Simulation summary

RuRhCoAl3 in No. 156, (11-20)-oriented surface, 6.2 Å slab | DFT (r2SCAN) | surface energy per unit area: 2.45 J/m²
AgCu2PSe4 in I-42m, (100) surface, 8.6 Å film | DFT (PBEsol) | surface energy per unit area: 0.46 J/m²
La3Ni in No. 62, (100)-oriented surface, 7.0 Å slab | DFT (r2SCAN) | surface energy per unit area: 0.90 J/m²
NbWMo in C2/m, (100) surface, 7.8 Å film | hybrid DFT (HSE06) (remark: doubtful: it includes the strain energy of another functional's geometry) | surface energy per unit area: 3.49 J/m²
NbPtSi in No. 62, (110)-oriented surface, 4.9 Å slab | hybrid DFT (HSE06) (remark: doubtful: it includes the strain energy of another functional's geometry) | surface energy per unit area: 2.28 J/m²
MgCu2O3 in Pmmn, (010) surface, 9.3 Å film | DFT (r2SCAN) (remark: doubtful: it includes the strain energy of another functional's geometry) | surface energy per unit area: 1.53 J/m²
SrNiCuSi in No. 187, (11-20)-oriented surface, 6.1 Å slab | GAM (remark: doubtful: it includes the strain energy of another functional's geometry) | surface energy per unit area: 1.07 J/m²
Ti2VMoC4 in No. 160, (11-20)-oriented surface, 4.5 Å slab | hybrid DFT (HSE06) (remark: doubtful: it includes the strain energy of another functional's geometry) | surface energy per unit area: 3.47 J/m²
PrCuSb2 in No. 129, (100)-oriented surface, 6.5 Å slab | MACE-MPA-0 (machine-learned potential) | surface energy per unit area: 0.77 J/m²
L12 Mn3Sb in No. 221, (111)-oriented surface, 4.3 Å slab | rev-vdW-DF2 (remark: doubtful: it includes the strain energy of another functional's geometry) | surface energy per unit area: 1.19 J/m²
BaAg2Al2 in No. 129, (100)-oriented surface, 4.6 Å slab | hybrid DFT (HSE06) (remark: doubtful: it includes the strain energy of another functional's geometry) | surface energy per unit area: 0.71 J/m²
Hf5Zr2N2 in No. 12, (010)-oriented surface, 4.4 Å slab | DFT (r2SCAN) | surface energy per unit area: 1.63 J/m²
RhNi4Cu4 in No. 139, (110)-oriented surface, 10.7 Å slab | WC (remark: doubtful: it includes the strain energy of another functional's geometry) | surface energy per unit area: 2.35 J/m²
SrYPt2P2 in No. 164, (11-20)-oriented surface, 4.1 Å slab | HISS (remark: doubtful: it includes the strain energy of another functional's geometry) | surface energy per unit area: 1.31 J/m²
Ba3Ge4 in No. 71, (100)-oriented surface, 6.4 Å slab | DFT (r2SCAN) | surface energy per unit area: 0.50 J/m²
caesium silver iron chloride double perovskite, (110)-oriented surface, 14.3 Å slab | hybrid DFT (HSE06) (remark: not the ground state) | surface energy per unit area: 0.17 J/m²